DFT results

amorphous phase of In-Ga-Zn-O with 3:2:1 cation stoichiometry, O atom (neighbours Ga at 1.87 Å (which has 5 O), Ga at 2.00 Å (5 O), In at 2.25 Å (6 O); 2.87 Å from the defect) at an O vacancy holding one H (charge 0; as H on metal; the missing O was bonded to 1 In, 1 Ga and 1 Zn; nearest metals Ga at 1.9 Å, In at 2.0 Å, Zn at 2.3 Å, In at 2.8 Å and Ga at 3.0 Å); LAK on r2SCAN geometries (remark: not checked against measurements; a learned potential made the glass; it may ionize in a larger cell; this form is never the stable one in HSE06); ¹⁷O a_iso -43.1 MHz; ¹⁷O HFC tensor principal value of least magnitude -36.0 MHz; ¹⁷O HFC tensor principal value of intermediate magnitude -36.3 MHz; principal ¹⁷O hyperfine coupling constant of largest magnitude -56.8 MHz
InGaZnO4 (amorphous, low density, 5.53 g/cm³), O atom (bonded to 5 Zn; 2.52 Å from the defect) at interstitial H (charge -1; as H on metal; nearest metals Zn at 1.7 Å, Zn at 1.9 Å, Zn at 2.1 Å, Ga at 2.7 Å and Zn at 2.7 Å); r²SCAN (remark: not checked against measurements; a learned potential made the glass; usually not the lowest form at this charge; without the cell's charged background, about 0.2 eV higher per unit of positive charge; with the core hole its sign may differ); ΔEB(O 1s, initial state) with respect to the pristine-film O average 0.08 eV; initial-state contribution to the O 1s binding energy shift, referenced to the same atom with no defect present -0.31 eV